## amorphous In-Zn oxide (In:Zn = 2:1), O atom (bonded to 2 In and 2 Zn; 2.86 Å from the defect) at an O vacancy holding one H (charge +1; as H on metal; the missing O was bonded to 2 In and 2 Zn; nearest metals In at 2.1 Å, Zn at 2.2 Å, Zn at 2.6 Å, In at 2.6 Å and Zn at 3.3 Å)
DFT (r2SCAN) results
remark: not checked against measurements; a learned potential made the glass; without the cell's charged background, about 0.2 eV higher per unit of positive charge; with the core hole its sign may differ
initial-state O 1s binding-energy shift (relative to its element's mean in the defect-free film): 0.13 eV
initial-state O 1s binding-energy shift (relative to the same atom without the defect): 0.00 eV

## amorphous In-Zn oxide (In:Zn = 1:5), O atom (bonded to 3 Zn; to 4 Zn without the defect; 3.42 Å from the defect) at interstitial H (charge -1; as H on metal; nearest metals Zn at 1.7 Å, Zn at 1.9 Å, In at 2.5 Å, Zn at 2.6 Å and Zn at 2.7 Å)
DFT (r2SCAN) results
remark: not checked against measurements; a learned potential made the glass; usually not the lowest form at this charge; without the cell's charged background, about 0.2 eV higher per unit of positive charge; with the core hole its sign may differ
initial-state O 1s binding-energy shift (relative to its element's mean in the defect-free film): -0.78 eV
initial-state O 1s binding-energy shift (relative to the same atom without the defect): -0.27 eV

## amorphous In-Ga-Zn oxide (In:Ga:Zn = 5:1:6), O atom (bonded to 4 Zn; 3.09 Å from the defect) at an O vacancy holding one H (charge +1; as H on metal; the missing O was bonded to 2 In and 2 Zn; nearest metals Zn at 2.2 Å, In at 2.2 Å, Zn at 2.6 Å, Zn at 2.6 Å and In at 2.7 Å)
DFT (r2SCAN) results
remark: not checked against measurements; a learned potential made the glass; without the cell's charged background, about 0.2 eV higher per unit of positive charge; with the core hole its sign may differ
initial-state O 1s binding-energy shift (relative to its element's mean in the defect-free film): 0.17 eV
initial-state O 1s binding-energy shift (relative to the same atom without the defect): 0.08 eV

## a-InGaZnO₄ (cooling rate 3 K/ps), O atom (bonded to 1 In, 2 Ga and 1 Zn; 2.89 Å from the defect) at an O vacancy holding two H (charge 0; as two H on metals; the missing O was bonded to 1 In, 1 Ga and 1 Zn; nearest metals Zn at 2.1 Å, In at 2.1 Å, Zn at 2.7 Å, Ga at 3.0 Å and Ga at 3.1 Å)
DFT (r2SCAN) results
remark: not checked against measurements; a learned potential made the glass; with the core hole its sign may differ
initial-state O 1s binding-energy shift (relative to its element's mean in the defect-free film): 0.31 eV
initial-state O 1s binding-energy shift (relative to the same atom without the defect): 0.02 eV